trigonal BeS (P-3m1); rev-vdW-DF2; calculated smallest direct gap 4.724 eV
Mg2Cd4S3Se3 (P3m1), at 1.5 GPa; B3PW91; calculated smallest direct gap 2.459 eV
cubic LiTiPdAl (F-43m); sX-LDA; calculated smallest direct gap 1.182 eV
CsBiSTe (R3m); DD-PBE0; calculated smallest direct gap 2.026 eV
orthorhombic Pb2SnSSe2 (Imm2); HSE06; calculated smallest direct gap 0.388 eV
orthorhombic ordered GaP0.6As0.4 (Imm2), with the lattice vectors of Al5P3As2; HSE06; calculated smallest direct gap 2.104 eV; vs experimental value: GaP0.6As0.4 (alloy, F-43m): smallest direct gap = 2.16 eV (polycrystal, 1e+17 carriers per cm³, 300 K, electroreflectance)
rhombohedral ordered Mg0.75Zn0.25Se (R-3m); PBEsol; calculated smallest direct gap 1.230 eV
monoclinic Mg4BiPN6 (Cm); r2SCAN; calculated smallest direct gap 2.026 eV
Mg3BN3 (P63/mmc), +1.6% biaxial strain in the (10-10) plane, other dimensions held; HSE06; calculated smallest direct gap 2.562 eV; energy relative to the unstrained cell 5.028 meV/atom; mean in-plane stress, positive in tension 3.946 GPa
orthorhombic ordered Ge0.5Si0.5O2 (Cmmm), (001)-plane biaxial strain: +1%; WC; calculated smallest direct gap 3.022 eV
tetragonal K2ZnGeO4 (I-4), with the lattice vectors of K2CdGeO4; vdW-DF-C09; calculated smallest direct gap 2.573 eV
tetragonal Ag3CuCl4 (I-42m), (100)-plane biaxial strain: +2.4%; DD-r2SCANH; calculated smallest direct gap 3.081 eV